Simulation summary

Formula; Space group; System; Theory; ΔHf [eV per atom]; measured
Li6NI3; I4/m, No. 87; -; DFT (r2SCAN); -1.0; -
Na2CaCl4; P4122, No. 91; no spin; r²SCAN+rVV10; -2.4; -
Na5Cr2Nb3O10; P-6m2, No. 187; -; DFT (r2SCAN); -2.4; -
PdSb2; Pnnm; -; DFT (r2SCAN); -0.3; -
Li2TiTeO6; R3, No. 146; -; DFT (r2SCAN); -2.2; -
PbBi2Te4; R3m, No. 160; -; r²SCAN+rVV10; -0.3; PbBi2Te4 (R-3m): formation enthalpy = -150 kJ/mol
Nb9Rh; Cmcm, No. 63; -; DFT-PBE; 0.0; -
EuRh4SbAs2; P4/mmm, No. 123; -; DFT (r2SCAN); -0.7; -
brownmillerite-type Sr2Fe2O5; Ima2, No. 46; -; r²SCAN+U+rVV10; -2.4; formation enthalpy = -509.6 kcal/mol (298 K)
LiSr2Pt3; R-3m, No. 166; -; rev-vdW-DF2; -0.8; -
Co3NiH; Pm-3m, No. 221; -; DFT-PBEsol; 0.0; -
sodium chromium disulfide (NaCrS2); Fd-3m, No. 227; -; DFT-PBE; -0.9; -
Ca2ScRuO6; P1, No. 1; -; DFT (r2SCAN); -2.7; -
LiZnGe; P-6m2, No. 187; -; DFT (r2SCAN); -0.3; -
GdRhWO6; P-31c, No. 163; -; r²SCAN+U; -2.3; -
H4P3O2Cl7; P1, No. 1; -; r²SCAN+D4; -0.9; -
BiSbF8; P21/m, No. 11; -; r²SCAN+D4; -2.5; -
ZnAl2S4; I41/a; -; DFT (r2SCAN); -1.1; -
Li3AuS2; Ibam, No. 72; -; HSEsol; -1.1; -
HfNi2ZnSb2; I-42d; -; DFT (r2SCAN); -0.5; -
RhZrNb2Se6; P6322, No. 182; -; DFT (r2SCAN); -1.0; -
NaAgF3; Cc, No. 9; -; hybrid DFT (HSE06); -1.8; -
PNHBr5; Cm, No. 8; -; r²SCAN+D4; -0.2; -
Mn3O5(OH); Pmn21; -; r²SCAN+U; -1.7; -
Cs3AgTe2; R-3c, No. 167; -; r²SCAN+rVV10; -1.0; -
CdMnS2; P3m1, No. 156; -; DFT (r2SCAN); -0.9; -
K3AgCrO5; Cmcm; -; r²SCAN+U; -1.7; -
Pa2As3; P4/nmm, No. 129; -; DFT (r2SCAN); -1.1; -
SrLaFe2O6; R-3; -; r²SCAN+U; -2.5; -
cubic ReO3; Pm-3m; -; DFT-PBE; -1.7; formation enthalpy = -589.1 kJ/mol (298 K)
VFeH; Pmma, No. 51; -; DFT (r2SCAN); -0.1; -
La2Sn5; Cmmm; -; DFT-PBE; -0.6; -